First-principles data

Formula; Space group; Theory; Computed largest energy gap near the Fermi level [eV]; Computed gap between the highest occupied and lowest unoccupied levels [eV]
Zr3GeO8; I-42m; GLLB-SC; 7.163; 7.163
In5GaSe6; P3m1, #156; DD-r2SCANH; 1.347; 1.347